[r2SCAN+U] orthorhombic sodium cuprate(III) (NaCuO₂) in Cmcm, no. 63: formation energy = -1.14 eV/atom